Computed values

Calculations on lutetium monosilicide (LuSi) (Cmcm) (axes c < a < b) with r2SCAN + Boltzmann transport with electron-phonon scattering (remark: this method missed its lab check on Hall coefficients for a constant mean free path; so anisotropic that a polycrystal's value can lie far from the mean) yield a weak-field ordinary Hall coefficient at 295 K with the magnetic field along the a axis of 0.738 ×10⁻¹⁰ m³/C, a normal Hall coefficient at 295 K (low field along b, negative for n-type conduction) of 2.69 ×10⁻¹⁰ m³/C, an ordinary Hall coefficient R$_0$ in the low-field limit (T = 295 K, H ∥ c, negative for electrons) of 7.37 ×10⁻¹⁰ m³/C, an orientation-averaged normal Hall coefficient at 295 K (low field, negative for n-type conduction) of 3.60 ×10⁻¹⁰ m³/C and a Hall mobility μ$_H$ limited by electron-phonon scattering (T = 295 K, from orientationally averaged quantities) of 19 cm²/Vs.
Calculations on the etch step O3(g) → O (on 3 Mo) + O2 (near the surface, with no covalent bond to it) (O3 breaking its O-O bond) on monolayer MoS2, with one top S in 16 missing (1.40 nm² cell) with r2SCAN+rVV10 yield a change in zero-point energy from the separated reactants to the product of 0.04 eV.
With r2SCAN meta-GGA, we obtain for tetragonal (P42/nmc) ZrO$_2$ doped with 12.5 at.% Ti (cation basis) (clamped to the polar phase's (001) plane at 0% biaxial strain, in its own lowest orientation, one quasi-random Zr28Ti4O64 cell) (remark: the same calculation in r2SCAN+rVV10 missed its lab check; the tetragonal cell is distorted, and is tetragonal only on average; linear only in small fields) a mean strain-clamped static permittivity, electronic plus ionic of 43.8, an out-of-plane static permittivity at fixed strain, fourfold axis in plane of 58.4, a smallest principal value of ε$_r$^S (static) of 18.9, an intermediate principal static dielectric constant at constant strain of 51.4 and a largest principal static dielectric constant at fixed strain of 61.0.
With r2SCAN+rVV10, we obtain for the reaction Hf* + 4 F* + 3 SiBr4(g) → Hf vacancy + HfFBr3(g) + 3 SiFBr3(g) at a top Hf atom (originally bonded to 6 F) on amorphous HfOF2 (1.39 nm² cell) (remark: this method missed its lab check on which materials etch; one site of one small amorphous model) an overall reaction energy per atom removed of 1.86 eV.
With DFT-LDA, we obtain for tetragonal P42/nmc HfO$_2$ co-doped with Al on 6.25% of cation sites and F on 3.12% of anion sites (stress-free, one quasi-random Hf30Al2O62F2 cell) (remark: not checked against measurements; the cell is held, and may deform if free) a direction-averaged optical permittivity of 5.02.
Calculations on Mg replacing B at the coherent twin interface with (111) twin plane in boron phosphide (BP) (F-43m) (a rotation twin, charge -1, relative to its site in the bulk on the polar fault's lower-energy side) with r2SCAN (VASP) (remark: not checked against measurements; uncertain by about 0.005 eV from the potential step across the fault) yield a relative energy of the site in a hexagonally stacked layer 1.0 Å from the fault centre towards the anion-terminated face of -0.092 eV, a segregation energy in a cubic-stacked layer 1.6 Å from the fault centre towards the cation face of -0.202 eV, an E$_{site}$ (cubic stacking, 3.6 Å from the fault midplane toward the anion face) of 0.121 eV, a segregation energy in a cubic-stacked layer 4.3 Å from the fault centre towards the cation face of 0.023 eV and a segregation energy in a cubic-stacked layer 6.9 Å from the fault centre towards the cation face of 0.002 eV.
With r2SCAN meta-GGA, we obtain for an H atom (neighbours Ga at 1.63 Å (which has 3 O), Zn at 1.88 Å (3 O); nearest O at 2.71 and 2.74 Å) at an O vacancy holding two H (charge 0; as two H on metals; the missing O was bonded to 2 Ga and 1 Zn; nearest metals Zn at 1.8 Å, Ga at 2.0 Å, Ga at 2.2 Å, In at 3.6 Å and Zn at 3.7 Å) in a-InGaZnO$_4$ (cooling rate 270 K/ps) (remark: such values missed their lab check, which had only other elements; a learned potential made the glass; includes a lasting rearrangement of the glass) a ²H quadrupole coupling constant C_Q of 0.068 MHz and an EFG asymmetry parameter η of 0.32.
Calculations on the etch step (*O)3Si(OH) + HF(g) + HF(g) → (*O)2SiF(OH) + *OH + HF(g) (HF breaking the Si-O back bond, with a second HF as the proton's relay) on amorphous SiO$_2$ surface bearing 1.4 free OH groups per square nanometer (at the Si that starts bonded to O at 1.62, O at 1.63, O at 1.65 and O at 1.66 Å, whose 1.66 Å bond breaks, 1.45 nm² cell) with HSE06-D3(BJ)//r2SCAN+rVV10 with a ωB97M-V cluster correction (remark: r2SCAN+rVV10 missed its lab check on barriers; a higher saddle may lie on the way; a lower adsorbed state, with the proton already passed, may exist; one patch of a glass that a learned potential made; one site of one small amorphous model; the surface is metastable, as it has a lower form) yield a ΔE‡ relative to the adsorbed reactants of 1.02 eV.
With HSE06 hybrid DFT, we obtain for chromium substituting for hafnium in monoclinic hafnia (P2$_1$/c) (in its lowest form at each charge) (remark: the supercell may bias an open shell's anisotropy; not checked against measurements) a ΔE$_f$ (q = -1, E$_F$ = E$_{VBM}$) at a hydrostatic volume change ΔV/V$_0$ = -1.5% of -36 meV, a ΔE$_f$ (q = -1, E$_F$ = E$_{VBM}$) at a hydrostatic volume change ΔV/V$_0$ = +1.5% of 56 meV, a change in defect formation energy at -2% biaxial strain in the (001) plane for charge state -1, with the Fermi level at the VBM of -135 meV, a change in defect formation energy at +2% biaxial strain in the (001) plane for charge state -1, with the Fermi level at the VBM of 138 meV, a strain-induced shift in formation energy for charge state q = -1 with E$_F$ at the valence band maximum, uniaxial stress along [100], ε = -1% of 26 meV and a strain-induced shift in formation energy for charge state q = -1 with E$_F$ at the valence band maximum, uniaxial stress along [100], ε = +1% of -22 meV.
Calculations on the gas-phase dissociation AlPhCl → AlPh + Cl with CCSD(T)//ωB97X-D3(BJ) (remark: not checked against measurements) yield a D_0 of 3.56 eV.
Calculations on an interstitial titanium atom in cubic aluminum phosphide with r2SCAN with HSE06 band edges (remark: a lower state may be missing; less sure for a partly filled d or f shell; a charge may not be stable; an unsure finite-size correction) yield a (4+/3+) level relative to the valence band maximum of 0.14 eV and a (4+/3+) level's depth below the conduction band minimum of 2.14 eV.
With PW6B95-D3(BJ)//ωB97X-D3(BJ), we obtain for an intermediate of the gas-phase ligand exchange Ru(C2H5)Cp(CO)2 + AlCl3 → Ru(C2H5)Cl(CO)2 + AlCpCl2 (singlet, with both the old and the new bonds) (remark: not checked against measurements) a H − H(separated reactants) at 298 K of -25.3 kJ mol⁻¹.
With r2SCAN meta-GGA, we obtain for an α-In2Se3-type monolayer of In2Se3 (at +1% biaxial strain, in a form that is polar, but stacked as AbBaC, on the polar form's lattice) (remark: not checked against measurements) an energy measured from that of the polar configuration of 5.21 meV per 5-atom cell.
Calculations on a suspended (111)-oriented film, 0.5 nm in thickness, of titanium disilicide (TiSi$_2$) (Fddd) (with a the shortest axis and c the longest, 8 atomic layers, both faces Si-terminated and cut 0.28 Å above the next Si layer, 300 K, current along [10-1]) with r2SCAN meta-GGA (remark: not checked against measurements; partly reconstructed from the ideal cut) yield a ballistic conductance normalised to width of 3.30 G₀/nm, an area-normalized ballistic conductance of 0.516 ×10¹⁵ S/m², a ballistic conductance per unit area normalised by its bulk value of 0.886 and a bulk-normalized conductivity (CRTA, same τ as bulk) of 0.602.
With r2SCAN+rVV10, we obtain for antipolar orthorhombic Pbca Hf$_{0.5}$Zr$_{0.5}$O$_2$ (clamped to the polar phase's (001) plane at -3% biaxial strain, in its own lowest orientation, one quasi-random Hf16Zr16O64 cell) a cell volume normalized per cation site of 32.88 Å^3 and a mean in-plane stress (tensile positive) of -3.5 GPa.
With RPBE//rev-vdW-DF2, we obtain for splitting of chemisorbed SiHF into adsorbed SiH and a fluorine adatom on Si-terminated NiSi$_2$(111) (remark: not checked against measurements) a reaction energy at infinite separation of the adsorbed species of -0.23 eV.